DFT-HSE06 gives FrCoAlF6 (Imma) a calculated bandgap energy of 5.18 eV.
DFT-HSE06 predicts that Hf2(PO4)2(SO4) (Cc) has a calculated bandgap energy of 6.90 eV.
DFT-HSE06 predicts that AuGa4Se7 (Pmn21) has a calculated bandgap energy of 0.00 eV.
DFT-HSE06 gives Sr2CaGe2N2 (P21/m) a calculated bandgap energy of 0.00 eV.
DFT-HSE06 predicts that SrLaNpO6 (P-31c) has a calculated bandgap energy of 3.00 eV.
DFT-HSE06 predicts that RbKSeO3 (P-3m1) has a calculated bandgap energy of 5.70 eV.
DFT-HSE06 predicts that Ra2CoMoO6 (Fm-3m) has a calculated bandgap energy of 3.03 eV.
DFT-HSE06 predicts that Li2PbP2O7 (R32) has a calculated bandgap energy of 5.92 eV.
DFT-HSE06 gives BaLa2F8 (P4/mmm) a calculated bandgap energy of 8.81 eV.
DFT-HSE06 gives Ba2AgUS5 (Cmc21) a calculated bandgap energy of 1.43 eV.
DFT-HSE06 predicts that RbLaSe2 (R-3m) has a calculated bandgap energy of 3.00 eV.
DFT-r2SCAN predicts that SmMgIn (P-62m) (remark: 4f levels left out) has a calculated bandgap energy of 0.00 eV.
DFT-HSE06 predicts that NaTl2Cu2F7 (I4/mmm) has a calculated bandgap energy of 2.60 eV.
DFT-r2SCAN gives Cr4SnGeC2 (P-6m2) a calculated bandgap energy of 0.00 eV.
DFT-HSE06 gives Ca2Al(SO4)2ClF2·4H2O (I4/m) a calculated bandgap energy of 7.27 eV.
DFT-HSE06 gives BaLa4Si3O13 (P63) a calculated bandgap energy of 6.46 eV.
r2SCAN+rVV10 gives C16H4N4Cl4 (P-1) a calculated bandgap energy of 1.69 eV.
DFT-HSE06 predicts that CsNaAsCl6 (P312) has a calculated bandgap energy of 1.02 eV.
DFT-HSE06 predicts that LaYO2Se (P21/m) has a calculated bandgap energy of 3.40 eV.
DFT-r2SCAN predicts that CoPd4 (I4/mmm) has a calculated bandgap energy of 0.00 eV.
DFT-HSE06 predicts that RbHgTe (Imm2) has a calculated bandgap energy of 0.00 eV.
DFT-HSE06 predicts that SrZrTe4 (Cmcm) has a calculated bandgap energy of 0.00 eV.
DFT-HSE06 predicts that HfTaVO6 (P42nm) has a calculated bandgap energy of 3.03 eV.
DFT-r2SCAN predicts that Y3MgPd2 (P4/mmm) has a calculated bandgap energy of 0.00 eV.